Simulation summary

* the gas-phase dissociative ionization e⁻ + SnMe3(NC4H8) → SnMe2(NC4H8)⁺ + CH3 + 2 e⁻, ligand: pyrrolidino: r2SCAN-D4//ωB97X-D3(BJ) (remark: not checked against measurements) thermodynamic threshold energy at 0 K 8.47 eV
* dissociative electron attachment to gas-phase RuF4 yielding RuF3⁻ + F: r2SCAN-D4//ωB97X-D3(BJ) (remark: not checked against measurements) thermodynamic threshold energy at 0 K 1.30 eV
* the gas-phase dissociative ionization e⁻ + MoCl3Br → MoCl2Br + Cl⁺ + 2 e⁻: PBE0-D3(BJ)//ωB97X-D3(BJ) (remark: not checked against measurements) thermodynamic threshold energy at 0 K 16.42 eV
* gas-phase dissociative electron attachment e⁻ + i-C3F7OCH3 → CH3OC(CF3)2⁻ + F, parent molecule: heptafluoroisopropyl methyl ether: ωB97M-V//ωB97X-D3(BJ) (remark: not checked against measurements) thermodynamic threshold energy at 0 K 2.52 eV
* the gas-phase dissociative electron attachment e⁻ + SiHF2Cl → SiHFCl⁻ + F: PBE0-D3(BJ)//ωB97X-D3(BJ) (remark: not checked against measurements) thermodynamic threshold energy at 0 K 4.60 eV
* gas-phase dissociative electron attachment e⁻ + RhCp(C2Me2) → RhCp⁻ + MeC≡CMe, C2Me2: 2-butyne: ωB97M-V//ωB97X-D3(BJ) (remark: not checked against measurements) thermodynamic threshold energy at 0 K 1.79 eV
* gas-phase dissociative ionization e⁻ + GeCl4(NHMe2) → GeCl4 + HNMe2⁺ + 2 e⁻: PBE0-D3(BJ)//ωB97X-D3(BJ) (remark: not checked against measurements) thermodynamic threshold energy at 0 K 8.38 eV
* gas-phase dissociative ionization e⁻ + phenol → OPh⁺ + H + 2 e⁻: B2GP-PLYP-D3(BJ)//ωB97X-D3(BJ) (remark: this method's mean absolute error is over its lab check's limit) thermodynamic threshold energy at 0 K 12.16 eV
* dissociative electron attachment to gas-phase SnHCl$_{3}$ yielding Cl⁻ and SnHCl$_{2}$: B2GP-PLYP-D3(BJ)//ωB97X-D3(BJ) (remark: not checked against measurements) thermodynamic threshold energy at 0 K 0.18 eV
* gas-phase DEA channel Rh(SiH$_{3}$)(CO) + e⁻ → Rh(CO) + SiH$_{3}$⁻: B2GP-PLYP-D3(BJ)//ωB97X-D3(BJ) (remark: not checked against measurements) thermodynamic threshold energy at 0 K 1.82 eV
* dissociative electron attachment to gas-phase TaO$_{2}$F yielding F⁻ and TaO$_{2}$: PBE0-D3(BJ)//ωB97X-D3(BJ) (remark: not checked against measurements) thermodynamic threshold energy at 0 K 2.60 eV
* gas-phase dissociative ionization e⁻ + RhCp(CO)(OH2) → RhCp(CO)⁺ + H2O + 2 e⁻: PBE0-D3(BJ)//ωB97X-D3(BJ) (remark: not checked against measurements) thermodynamic threshold energy at 0 K 7.49 eV
* gas-phase ion-pair formation e⁻ + SiMe3(OH) → SiMe3⁺ + OH⁻ + e⁻: CCSD(T)//ωB97X-D3(BJ) (remark: not checked against measurements) thermodynamic threshold energy at 0 K 10.10 eV
* gas-phase dissociative electron attachment e⁻ + SiF3(NHtBu) → SiF2(NHtBu) + F⁻: r2SCAN-D4//ωB97X-D3(BJ) (remark: not checked against measurements) thermodynamic threshold energy at 0 K 3.57 eV
* the gas-phase dissociative ionization e⁻ + SnCl2I → SnCl2⁺ + I + 2 e⁻: CCSD(T)//ωB97X-D3(BJ) (remark: not checked against measurements) thermodynamic threshold energy at 0 K 10.69 eV
* Cl-loss channel forming SiBrI$_{2}$⁻ in DEA to gaseous SiClBrI$_{2}$: B2GP-PLYP-D3(BJ)//ωB97X-D3(BJ) (remark: not checked against measurements) thermodynamic threshold energy at 0 K 1.15 eV
* dissociative electron attachment to gas-phase WOF$_{4}$(AsH$_{3}$) yielding O⁻ and WF$_{4}$(AsH$_{3}$): ωB97M-V//ωB97X-D3(BJ) (remark: not checked against measurements) thermodynamic threshold energy at 0 K 5.49 eV
* Ti⁺ + NH$_{2}$ + 2e⁻ product channel in the electron ionization of gas-phase Ti(NH$_{2}$): r2SCAN-D4//ωB97X-D3(BJ) (remark: not checked against measurements) thermodynamic threshold energy at 0 K 10.11 eV
* the gas-phase dissociative electron attachment e⁻ + SiClBr → SiBr + Cl⁻: ωB97M-V//ωB97X-D3(BJ) (remark: not checked against measurements) thermodynamic threshold energy at 0 K 0.90 eV
* the gas-phase dissociative ionization e⁻ + TeH(OSiMe3) → Te(OSiMe3)⁺ + H + 2 e⁻: PBE0-D3(BJ)//ωB97X-D3(BJ) (remark: not checked against measurements) thermodynamic threshold energy at 0 K 10.34 eV
* gas-phase ion-pair formation e⁻ + Mo(NtBu)(NMe2)2 → Mo(NtBu)(NMe2)⁺ + NMe2⁻ + e⁻: r2SCAN-D4//ωB97X-D3(BJ) (remark: not checked against measurements; a ground state's spin is unsure) thermodynamic threshold energy at 0 K 8.60 eV
* gas-phase dissociative electron attachment e⁻ + GaMe2(CF3) → GaMe(CF3)⁻ + CH3: CCSD(T)//ωB97X-D3(BJ) (remark: not checked against measurements) thermodynamic threshold energy at 0 K 1.36 eV
* EI fragmentation Mo(OH)$_{3}$ + e⁻ → [OH]⁺ + Mo(OH)$_{2}$ + 2e⁻ (gas phase): ωB97M-V//ωB97X-D3(BJ) (remark: not checked against measurements) thermodynamic threshold energy at 0 K 17.42 eV
* the gas-phase ion-pair formation e⁻ + TeOF2 → TeF2⁺ + O⁻ + e⁻: r2SCAN-D4//ωB97X-D3(BJ) (remark: not checked against measurements) thermodynamic threshold energy at 0 K 12.18 eV
* the gas-phase dissociative ionization e⁻ + Hf(NH2)2(NMe2) → Hf(NH2)2⁺ + NMe2 + 2 e⁻: PBE0-D3(BJ)//ωB97X-D3(BJ) (remark: not checked against measurements) thermodynamic threshold energy at 0 K 9.95 eV
* gas-phase electron–BH$_{2}$(CO) collision process yielding the BH(CO)⁺ fragment ion, a neutral H atom and 2 free electrons: CCSD(T)//ωB97X-D3(BJ) (remark: not checked against measurements) thermodynamic threshold energy at 0 K 13.02 eV
* dissociative electron capture by FeO yielding Fe⁻ + O in the gas phase: CCSD(T)//ωB97X-D3(BJ) (remark: not checked against measurements; some of this molecule's thresholds have a large triples correction) thermodynamic threshold energy at 0 K 4.14 eV
* gas-phase dissociative ionization e⁻ + tBuCl → CH3CCl(CH2)CH3 + H⁺ + 2 e⁻, parent molecule: tert-butyl chloride: CCSD(T)//ωB97X-D3(BJ) thermodynamic threshold energy at 0 K 17.92 eV
* gas-phase electron–TaFCl$_{3}$ collision process yielding the TaFCl$_{2}$⁺ fragment ion, a neutral Cl atom and 2 free electrons: B2GP-PLYP-D3(BJ)//ωB97X-D3(BJ) (remark: not checked against measurements) thermodynamic threshold energy at 0 K 12.00 eV
* the gas-phase dissociative ionization e⁻ + InClBr2 → InClBr + Br⁺ + 2 e⁻: r2SCAN-D4//ωB97X-D3(BJ) (remark: not checked against measurements) thermodynamic threshold energy at 0 K 14.94 eV
* gas-phase dissociative ionization e⁻ + SnCl3(OEt) → SnCl3⁺ + OEt + 2 e⁻: PBE0-D3(BJ)//ωB97X-D3(BJ) (remark: not checked against measurements; a structure keeps a stray imaginary mode) thermodynamic threshold energy at 0 K 11.53 eV
* gas-phase dissociative ionization e⁻ + InMe2F → InMeF⁺ + CH3 + 2 e⁻: PBE0-D3(BJ)//ωB97X-D3(BJ) (remark: not checked against measurements) thermodynamic threshold energy at 0 K 9.74 eV